- adsorbate-free TiN(100) versus a-Si3N4 with coverages of 4.3 NH2 nm⁻² and 4.3 NH nm⁻², initial uptake of RuO4 after the inhibitor 1,2,4-triazole (100 Pa; a full layer wherever it stays), precursor pressure of 10 Pa: transition-state theory on optB88-vdW//r2SCAN+rVV10 (no better than guessing on published processes) (remark: r2SCAN+rVV10 missed its lab check on sticking probabilities; first steps on ideal surfaces, not a film's selectivity; one patch of a glass that a learned potential made; the slab has a lower form; this approach missed its lab check on selectivity; uptake on TiN(100) is rough) log₁₀(r(TiN(100))/r(Si3N4)), T = 150 °C -8.2, log₁₀(r(TiN(100))/r(Si3N4)), T = 250 °C -6.4, log₁₀(r(TiN(100))/r(Si3N4)), T = 350 °C -3.4